{"compound": "CaRuGa2", "space_group": "R-3m", "method": "DFT-HSE06", "mean density of states in a window of roughly ±0.4 eV centred on EF [states/eV per atom]": 0.394}
{"compound": "ordered In0.75Al0.25P0.25Sb0.75", "space_group": "R3m, No. 160", "system": "bismuth replacing antimony (Bi(Sb)) (next to 1 Al and 3 In), x_Bi = 8.33%", "method": "SCAN+rVV10", "mean density of states in a window of roughly ±0.4 eV centred on EF [states/eV per atom]": 0.059}
{"compound": "RbK2I3", "space_group": "P-3m1, No. 164", "system": "(11-20) facet, 12.6 Å thin film", "method": "HSE03", "ionization potential (IP) [eV]": 5.81}
{"compound": "BaPd8P2", "space_group": "C2/m", "system": "neutral Pd vacancy (site 3 of 4), 33-atom cell", "method": "DFT-r2SCAN", "maximum host-atom displacement [Å]": 0.149}
{"compound": "La2Ir4AsP3", "space_group": "P-4m2", "system": "Ge substituting for As, 1 in 4", "method": "DFT-r2SCAN", "mean density of states in a window of roughly ±0.4 eV centred on EF [states/eV per atom]": 0.439}
{"compound": "AuCu2Sn4", "system": "(0001) film, about 9 Å thick (on the ordered crystal's own axes), with Bi for the outermost Sn", "method": "DFT-PBEsol", "mean density of states in a window of roughly ±0.2 eV centred on EF [states/eV per atom]": 0.490}
{"compound": "MgZr3C2", "space_group": "P63/mmc, No. 194", "system": "neutral interstitial zirconium (Zr(i)), 36-site supercell, all Δμ = 0 relative to the elemental phases", "method": "DFT-r2SCAN", "formation energy [eV]": 0.73}
{"compound": "Mg4In3", "space_group": "Immm, No. 71", "system": "(001) facet, 11.1 Å thin film", "method": "MGGAC", "remark": "doubtful", "mean density of states in a window of roughly ±0.2 eV centred on EF [states/eV per atom]": 0.460}
{"compound": "wurtzite-stannite Cu2ZnGeS4", "experimental value": "band gap = 2.1 eV (orthorhombic)", "method": "CAM-B3LYP", "calculated largest energy gap near the Fermi level [eV]": 4.520, "calculated E_LUMO − E_HOMO [eV]": 4.520}
{"compound": "Ti2ZnN MAX phase", "system": "antimony replacing zinc (Sb(Zn)), 1/8 substitution", "method": "DFT-PBEsol", "mean density of states in a window of roughly ±0.4 eV centred on EF [states/eV per atom]": 0.479}
{"compound": "FeCo2Ni", "space_group": "R3m, No. 160", "system": "(11-20) facet, 3.7 Å thin film", "method": "BLYP", "net magnetic moment μ [μB per atom]": 1.78}
{"compound": "CaCr2Se4", "space_group": "P2/m, No. 10", "system": "titanium replacing chromium (Ti(Cr)) (site 2 of 2), 1/8 substitution", "method": "DFT-HSE06", "calculated largest energy gap near the Fermi level [eV]": 1.059, "calculated E_LUMO − E_HOMO [eV]": 1.059, "total spin magnetic moment of the cell [μB]": 22, "maximum atom-resolved spin moment [μB]": 3.175}
{"compound": "famatinite Cu3SbS4", "space_group": "I-42m, No. 121", "system": "bismuth replacing sulfur (Bi(S)), 1/16 substitution", "method": "r2SCAN+SOC", "mean density of states in a window of roughly ±0.4 eV centred on EF [states/eV per atom]": 0.305}
{"compound": "B2NP", "space_group": "Pmc21", "system": "(110) surface, 5.0 Å film", "method": "WC", "EA [eV]": 3.24}
{"compound": "Ti5NbZn6", "space_group": "Immm, No. 71", "system": "(001) facet, 5.9 Å thin film", "method": "DFT-PBEsol", "mean density of states in a window of roughly ±0.2 eV centred on EF [states/eV per atom]": 1.146, "spin polarisation near the Fermi level [%]": 2.18}
{"compound": "YbNi4P2", "space_group": "P42/mnm, No. 136", "system": "(001) facet, 3.5 Å thin film", "method": "DFT-r2SCAN", "remark": "doubtful", "mean density of states in a window of roughly ±0.2 eV centred on EF [states/eV per atom]": 1.725}